Calculated properties

Sn<sub>2</sub>Te<sub>2</sub>Se (R-3m, No. 166) by optB86b-vdW (remark: doubtful: it includes the strain energy of another functional's geometry) → energy of formation -0.29 eV per atom
NbZrSb (Pnma, No. 62) by optB88-vdW → density of states within about 0.4 eV of the Fermi level 0.511 states/eV per atom
V3C2 (R-3c), (0001) surface, 6.8 Å film by r2SCAN → surface energy 3.22 J/m²
Cu<sub>5</sub>Pt<sub>3</sub>Ni<sub>3</sub>W (Cm, No. 8) by SevenNet-l3i5 (machine-learned potential) → bulk modulus 194 GPa
Bi<sub>2</sub>Ca<sub>3</sub>Sr<sub>2</sub>O<sub>2</sub> (P-4m2, No. 115) by SCAN → energy of formation -1.93 eV per atom
3R-molybdenum disulfide, Se substituting for Mo (SeMo), substitution level 1/12 by HISS → calculated widest gap near the Fermi level 0.645 eV, calculated gap between filled and empty levels 0.645 eV
Li<sub>3</sub>SbNi<sub>2</sub>O<sub>6</sub> (C2/m, No. 12), neutral Li-on-Ni antisite defect (LiNi), cell size N<sub>atoms</sub> = 36 by r2SCAN → mean outward shift of the defect site's first shell of neighbours 0.059 Å, largest shift of a host atom 0.178 Å
CoTiSi (P-62m, No. 189), Ag substituting for Si (AgSi) (next to 3 Co and 6 Ti), substitution level 1/9 by r2SCAN (remark: doubtful: the average over energy may be far from the value at the Fermi level itself, and can even change the other way) → density of states within about 0.4 eV of the Fermi level 0.674 states/eV per atom
NbRh (P4/mmm), Mo substituting for Rh, 1 in 16 by r2SCAN → density of states within about 0.4 eV of the Fermi level 0.842 states/eV per atom
Ga<sub>2</sub>Zn<sub>2</sub>YSr (P-3m1, No. 164), neutral Ga-on-Zn antisite defect (GaZn), 24-atom supercell, elemental reference states by r2SCAN+SOC → defect formation energy -0.17 eV
Hf3Al2 (P42/mnm), (100) surface, 11.2 Å film by HISS → calculated band gap 0.00 eV
LiAg2VS3Se (Cm) by PBEsol → hole mass (harmonic mean over directions) 0.695 m_e, median energy of the optical transitions 4.144 eV, energy of mixing from Ag3VS3Se and Li3VS3Se in the R3m structure -12.11 meV/atom
scandium niobate (C2/c, No. 15), (0 1 0) slab, film thickness 10.5 Å by PBEsol (remark: doubtful: the cells may differ in a second way, such as a distortion that only some of them made, so their differences needn't come from the stated change) → ionization potential 6.65 eV
AlCr<sub>4</sub>Nb<sub>5</sub> (P4/mmm, No. 123), neutral Cr monovacancy (VCr) (site 1 of 2), 40-atom supercell, elemental reference states by r2SCAN → defect formation energy 1.83 eV
InTi<sub>3</sub> (Pm-3n, No. 223), neutral In monovacancy (VIn), 32-atom supercell, Ti-rich conditions by HSE06 (remark: doubtful: it includes the strain energy of another functional's geometry) → defect formation energy 3.46 eV
Zr<sub>2</sub>Sr<sub>2</sub>Sb<sub>2</sub>OF<sub>2</sub> (I4/mmm, No. 139) by SevenNet-0 (machine-learned potential) → energy of formation -2.24 eV per atom
Sc<sub>2</sub>YN (R-3m, No. 166), neutral Y monovacancy (VY), 36-atom supercell, elemental reference states by PBEsol → defect formation energy 1.04 eV
MgPd4Sn2 (R-3m), Ni substituting for Pd (5-fold site), 1 in 16 by HSE06 (remark: doubtful: it includes the strain energy of another functional's geometry) → substitution energy 1.14 eV
CuSr<sub>2</sub>Si<sub>2</sub>O<sub>7</sub> (P-42<sub>1</sub>m, No. 113), N substituting for O (NO) (site 1 of 3), 3.57% N-doped by r2SCAN → net spin moment of the cell 5 μB, largest spin moment on one atom 0.725 μB
Al<sub>2</sub>CuRu (Fm-3m, No. 225), (1 1 0) slab, film thickness 4.2 Å by vdW-DF-C09 (remark: doubtful: it includes the strain energy of another functional's geometry) → surface energy 2.02 J/m²
Zr3TiNb2Sn2Pb (Amm2) by HSE06 → energy of formation -0.30 eV per atom
D019 InNi<sub>3</sub>, Nb substituting for In (NbIn), substitution level 1/6 by r2SCAN (remark: doubtful: the average over energy may be far from the value at the Fermi level itself, and can even change the other way) → spin polarisation near the Fermi level -16.02 %
Al<sub>6</sub>PtSr (P4/mmm, No. 123), neutral interstitial H (H<sub>i</sub>), 32-atom supercell, elemental reference states by rVV10 (remark: doubtful: it includes the strain energy of another functional's geometry) → defect formation energy 0.59 eV
Al<sub>2</sub>Ga<sub>6</sub>N<sub>7</sub>P (P3m1, No. 156), neutral P-on-N antisite defect (PN) (site 5 of 7), 48-atom supercell, elemental reference states by r2SCAN+D3(BJ) (remark: doubtful: it includes the strain energy of another functional's geometry) → defect formation energy 2.31 eV